Calculated properties

Within SevenNet-0 (machine-learned potential), Hf2Si3N5 in I4/mmm, tetragonal (remark: without LO-TO splitting) is found to have a highest zone-center phonon frequency of 1105 cm-1. TlSeO2F in P2_1/m, monoclinic was studied in SevenNet-0 (machine-learned potential) (remark: without LO-TO splitting), where its highest zone-center phonon frequency equals 821 cm-1.